DFT results

clean (111) surface of copper, MoO2Cl2 adsorbed on a full inhibitor layer of pyridine (bound by pyridine → C5H4N* + ½ H2; 4.7 per nm²), 1.48 nm² cell / r²SCAN+rVV10 (remark: not checked against measurements; the adsorbed precursor is ionized, so this holds only at about one per cell) / E_ads of the molecule (negative = bound): -1.24 eV
a-InGaZnO4 (cooling rate 3 K/ps), O atom (bonded to 3 Ga and 1 Zn; 3.09 Å from the defect) at interstitial H (charge +1; as a hydroxyl; nearest metals Ga at 2.3 Å, Zn at 2.4 Å, Zn at 2.5 Å, Ga at 2.6 Å and Zn at 3.2 Å) / LAK on r²SCAN geometries (remark: such values missed their lab check; a learned potential made the glass) / C_Q(¹⁷O): -3.03 MHz
Cu2O(100) with 5.6 bridging OH/nm² (model of native copper oxide), reaction O-H* + TiCl4 → O-TiCl3* + HCl, 1.43 nm² cell, gas at 10 Pa / transition-state theory on HSE06-D3(BJ)//r²SCAN+rVV10 (remark: r2SCAN+rVV10 missed its lab check on sticking probabilities; includes a rearrangement of the surface; other bonds change too; with estimated vibrations) / common logarithm of the net per-site reaction rate in s⁻¹ at 150 °C, competition from other reactions ignored: 4.3 / common logarithm of the net per-site reaction rate in s⁻¹ at 250 °C, competition from other reactions ignored: 4.2 / common logarithm of the net per-site reaction rate in s⁻¹ at 350 °C, competition from other reactions ignored: 4.2 / common logarithm of the net per-site reaction rate in s⁻¹ at 450 °C, competition from other reactions ignored: 4.1
electron-induced heterolytic cleavage of gas-phase Al(OH) into the Al cation and the OH anion / r²SCAN-D4//ωB97X-D3(BJ) (remark: not checked against measurements) / 0 K thermochemical limit for the reaction: 10.00 eV
bare Ru(0001) versus methylated amorphous SiO2 (SiOCH model) with 2.8 Si-CH3 per nm² and 1.4 OH per nm², initial uptake of (1-ethyl-1,4-cyclohexadiene)(ethylbenzene)ruthenium after the inhibitor bis(dimethylamino)dimethylsilane (100 Pa; a full layer wherever it stays), precursor at 10 Pa / transition-state theory on optB88-vdW//r²SCAN+rVV10 (no better than guessing on published processes) (remark: r2SCAN+rVV10 missed its lab check on sticking probabilities; first steps on ideal surfaces, not a film's selectivity; one patch of a glass that a learned potential made; the limits are for a further step that takes 1 s or no time; the slab may have a lower form; this approach missed its lab check on selectivity; uptake on Ru(0001) is rough; uptake on SiOCH may be too low) / lower estimate of log10 of the relative uptake rate, Ru(0001) vs. SiOCH, at T = 250 °C: -7.7 / lower estimate of log10 of the relative uptake rate, Ru(0001) vs. SiOCH, at T = 350 °C: -6.1 / upper bound on log10 of the uptake-rate ratio, Ru(0001) to SiOCH, at 250 °C: -5.4 / upper bound on log10 of the uptake-rate ratio, Ru(0001) to SiOCH, at 350 °C: -2.0
the gas-phase reaction AlEt2Cl + HF → AlEtFCl + C2H6 / ωB97M-V//PBE0-D3(BJ) / ΔH_rxn at 298 K: -187.9 kJ mol⁻¹ / ΔG (298 K, 1 bar): -190 kJ mol⁻¹ / ΔG (500 K, 1 bar): -193 kJ mol⁻¹ / ΔG (700 K, 1 bar): -194 kJ mol⁻¹
β-Si3N4(0001) with 6.0 NH2 and 6.0 NH per nm², surface N atom (bonded to H and Si, and to Si of the adsorbate; accepting an H bond from N, donating an H bond to N; level with the adsorbate-free surface's top heavy atom) beside the adsorbed product of the step N-H* + SiPh(OMe)3 → N-SiPh(OMe)2* + MeOH, coverage 0.67 per nm² / r²SCAN on r²SCAN+rVV10 geometries (remark: the product may have lower forms) / Q_Bader of N (ground state): -2.01 e / Bader atomic charge q(N) in the core-hole final state, hole charge counted: -1.59 e
4H-SiC (P63mc), Ir on C's site, 4H polytype, quasi-cubic (k) C site, charge +1, no free-carrier scattering, 1e20 defects/cm³ / PBEsol (partly with r²SCAN force constants) + T-matrix and Boltzmann transport (remark: the same calculation in r2SCAN missed its lab check on dopants that give free carriers; from a small supercell, whose images affect the defect strongly) / average phonon-defect relaxation rate 1/τ at 2 THz, mass mismatch only: 5.9 ns⁻¹ / average phonon-defect relaxation rate 1/τ at 3 THz, mass mismatch only: 92 ns⁻¹ / average phonon-defect relaxation rate 1/τ at 4 THz, mass mismatch only: 810 ns⁻¹ / average phonon-defect relaxation rate 1/τ at 6 THz, mass mismatch only: 110 ns⁻¹ / average phonon-defect relaxation rate 1/τ at 8 THz, mass mismatch only: 59 ns⁻¹ / average phonon-defect relaxation rate 1/τ at 12 THz, mass mismatch only: 87 ns⁻¹
breakup of the free negative ion OsOF2⁻ into OsF2 and O⁻ fragments / ωB97M-V//ωB97X-D3(BJ) (remark: not checked against measurements) / ΔE of dissociation at 0 K: 6.28 eV
a-HfO2 with an OH site density of 6.7 sites/nm², reaction O-H* + HfCl4 → O-HfCl3* + HCl at a full inhibitor layer of trimethoxy(propyl)silane (bound by Si(nPr)(OMe)3 + H* → SiC5H13O2* + CH4O; 2.5 per nm²), 1.19 nm² cell / rev-vdW-DF2//r²SCAN+rVV10 (remark: not checked against measurements; from a constrained structure, not a true saddle; one patch of a glass that a learned potential made; the true top may be higher) / transition-state level, with the zero of energy at the separated reactants: 0.80 eV / ΔE‡ (from the adsorbed state): 1.66 eV / change in transition-state energy due to the inhibitor (inhibited − uninhibited, most favorable site on each): 2.11 eV
MgZn2-type Cu2Cd / PBEsol + Boltzmann transport (remark: the same calculation in r2SCAN missed its lab check) / electrical resistivity due to phonon scattering at 373 K, current along a: 7.96 μΩ-cm / ρc(373 K), phonon-limited: 10.2 μΩ-cm / direction-averaged phonon-limited resistivity at 373 K: 8.60 μΩ-cm
cassiterite (SnO2), Si_Sn / r²SCAN with HSE06 band edges + a polaron self-interaction correction (remark: such peaks were too low in GaN) / PL peak position for radiative electron capture by the +1 charge state: 1.13 eV
amorphous SiO2 with 4.1 OH per nm², tricarbonyl(2,3-dimethylbutadiene)ruthenium adsorbed on a full inhibitor layer of bis(dimethylamino)dimethylsilane (bound by SiMe2(NMe2)2 + H* → SiC4H12N* + C2H7N; 2.1 per nm²), 1.45 nm² cell / r²SCAN+rVV10 (remark: one patch of a glass that a learned potential made; the slab has a lower form) / shortest H(molecule)–H(inhibitor) distance: 2.21 angstrom / h(Ru) of the precursor above the uppermost heavy atom of the unperturbed layer: 1.4 angstrom / Bader charge of the adsorbate: -0.01 e
hydrogenated amorphous silicon carbonitride (a-SiCN:H, 21 at.% H, Si46N32C26H28 cell), one CO2 molecule, at one cell's lowest site, centred 2.44 Å from the nearest atom of the undisturbed glass, closest contact C to H 2.52 Å / rev-vdW-DF2 on r²SCAN+rVV10 geometries (remark: not checked against measurements; the glass is a bond-switching model; for the intact gas, which may also react with the glass) / energy of solution from the gas phase (negative if energetically favourable): -0.38 eV
pristine (111) facet of Au, ordered monolayer of the alkyne C10H18 (R-C≡CH → RCC* + ½ H2, R = octyl), 4.58 molecules per nm², 1 per cell / optB88-vdW on rev-vdW-DF2 geometries (remark: not checked against measurements; noisy by about 0.05 eV; without the herringbone reconstruction) / Φ_bare: 5.46 eV
surface reaction Rh(cyclo[C(CHCH3)CHCHCHCH])(chd)(ads) → Rh(chd)(ads) + cyclo[C(CHCH3)CHCHCHCH](ads) on Rh(111), chd: 1,3-cyclohexadiene / optB88-vdW//rev-vdW-DF2 (remark: this method puts whole depositions too far uphill) / energy change of the surface reaction, each species adsorbed on its own: -0.37 eV
4H polytype of SiC (P6₃mc) with germanium substituted for 2.08% of its carbon atoms (1.0×10²¹ dopants per cm³), periodic array of neutral dopants, site beside 4 Si (quasi-cubic), at the undoped r2SCAN lattice, site symmetry 3m, no spin-orbit coupling / TASK on r²SCAN geometries (remark: the same calculation in HSE06 missed its lab check; another form is close in energy, and other methods may prefer it; other states lie between the host-like edges) / calculated Eg(doped) − Eg(undoped), taken between host-like band edges: -0.347 eV
reaction Al(CH3)3* → Al(CH3)2* + CH3* on Al/Ni-terminated NiAl(110) precovered with 1.2 iPr-amd per nm², 1.64 nm² cell, iPr-amd: N,N'-diisopropylacetamidinate / rev-vdW-DF2 (remark: this method missed its lab check on clean surfaces' barriers; the saddle has no imaginary mode on a rigid slab; the clean surface's cell may differ in width) / ΔEa,app (covered − clean), with gas-phase reference states: 0.41 eV
the gas-phase reaction Zn(OtBu)2 + H2S → Zn(OtBu)(SH) + tBuOH / ωB97M-V//PBE0-D3(BJ) (remark: not checked against measurements) / ΔH_rxn at 298 K: -55.9 kJ mol⁻¹ / ΔG (298 K, 1 bar): -66 kJ mol⁻¹ / ΔG (500 K, 1 bar): -74 kJ mol⁻¹ / ΔG (700 K, 1 bar): -83 kJ mol⁻¹
cubic Sc2O3 (#206), Sb_Sc, on the 8a site with 6 O neighbours at a mean 2.12 Å / r²SCAN with HSE06 band edges / zero-phonon line (ZPL) for hole capture at q = 0: 3.00 eV / structural relaxation energy after a defect of charge 0 captures a hole: 1.16 eV / mean phonon energy Eph for capture of a hole by the 0 charge state: 60 meV / Huang–Rhys factor S (lower bound, hole capture, q = 0): 19.3 / classical barrier height Eb for nonradiative h⁺ capture at q = 0: 0.72 eV / emission FWHM at room temperature for hole capture in charge state 0: 0.69 eV
reaction NbFCl3⁺(g) → NbCl3⁺(g) + F(g) / ωB97M-V//ωB97X-D3(BJ) (remark: not checked against measurements) / ΔE of dissociation at 0 K: 5.63 eV
HCHO_ad → CH2_ad + O_ad on TiSi2(021) (C49 phase, Si termination, axes b > c > a) / r²SCAN+rVV10//rev-vdW-DF2 (remark: not checked against measurements; the surface itself rearranges) / energy change of the surface reaction, each species adsorbed on its own: -1.17 eV
self-localized holes in the peroxide configuration (q = +2) in an amorphous Ga-Zn-O network with 1 Ga to every 5 Zn, Fermi level at the conduction band minimum, against the perfect film / DD-PBE0 (remark: a learned potential made the glass; not checked against measurements, and a related check on crystals missed) / standard deviation over sites at the top of the valence band of the formation energy (charge +2): 0.25 eV
Si (#227), substitutional Al on the Si site at the (111) extrinsic stacking fault, charge 0, with its carrier, as in a heavily doped crystal, relative to its site in the bulk / HSE06 on r²SCAN geometries (VASP) (remark: not checked against measurements; the cell has little or no gap) / relative energy of the site with local cubic stacking at a distance of 1.2 Å from the middle of the fault: -0.088 eV / relative energy of the site with local hexagonal stacking at a distance of 2.0 Å from the middle of the fault: -0.093 eV